Compound & Space group & Functional & Calculated band-gap energy (incl. SOC) [eV] \\
\hline
BiY$_{13}$BaK$_{12}$S$_{25}$ & P1 & HSE06 & 1.74 \\